transition-state theory on HSE06-D3(BJ)//r²SCAN+rVV10 gives the reaction SiCl4(g) → SiCl3* + Cl* (dissociative adsorption) at two neighbouring atoms of a step's edge (bare Si and bare Si) on H-covered Si(001)-(2×1) with unrebonded SB step edges, apart from the reacting sites (4.73 nm² cell) (remark: r2SCAN+rVV10 missed its lab check on barriers; a spin crossing wasn't calculated) a common logarithm of the rate constant in s⁻¹ for the adsorbed reactant to cross the barrier at 800 °C of 8.6 and a common logarithm of the rate constant in s⁻¹ for the adsorbed reactant to cross the barrier at 1000 °C of 9.2.